formula  symmetry  system  functional  quadrupole coupling eQVzz/h of ⁷⁵As [MHz]  net spin on the atom (in its Voronoi cell) [electrons]
zinc-blende GaAs  F-43m  interstitial Ti, charge +2, spin 1, about C3v symmetry, nucleus: As with 4 Ga at 2.49 to 2.56 Å and 1 Ti at 2.80 Å, 2.8 Å from the atom with the most spin, mean of 3 alike  r2SCAN on HSE06 geometries  33.5  0.018